Computed values

| Crystal | Space group | Functional | Remark | Energy of mixing from NaLiTa2O6 and NaLiNb2O6 in the R3 structure [meV/atom] |
|---|---|---|---|---|
| NaLiTaNbO6 | R3 | SCAN | doubtful: it includes the strain energy of another functional's geometry | 1.006 |